First-principles data

- monoclinic Co2CaO4 (space group C2/c): GGA-PBE (remark: not the ground state) ρ 4.739 g/cm³, average nearest-neighbor distance 1.906 Å, length of lattice vector a 7.657 Å, b-axis length 9.659 Å, unit-cell edge length c 5.543 Å, conventional unit cell angle β 130.6 degrees
- orthorhombic CaCsI2Br (space group Pmmm), (001) in-plane biaxial strain of -1%: PET-OMat-S (machine-learned potential) energy difference ΔE with respect to the unstrained lattice 0.946 meV/atom, half-trace of the in-plane stress tensor (compression negative) -0.349 GPa